First-principles data

NiBaGe2 (space group R-3m) was studied in DFT (r2SCAN), where its cell volume per atom equals 22.0 Å^3/atom.

Within DFT (r2SCAN), V_Mo^0 in CuMoTi6 (space group I4/mmm) (32 atoms/cell) is found to have an average outward movement of the atoms coordinating the defect site of -0.099 angstrom and a largest atomic shift in the host crystal of 0.143 angstrom.

A sheet of PtTeSe4 (space group P-1) (number of layers: 1) was studied in r²SCAN+D3(BJ) (remark: doubtful), where its electron band mass equals 0.55 m₀.

Within DFT (LDA), the (100) surface of Y4Ga2O (space group I4/mmm) (6.7 Å film) (remark: doubtful: it includes the strain energy of another functional's geometry) is found to have an E_surf of 1.25 J/m^2.